Calculated properties

Sr4Cu4BiSb3 [Imm2] by r2SCAN+D3(BJ)-ATM → energy of mixing from SrCuBi and SrCuSb in the P63/mmc structure 1.499 meV/atom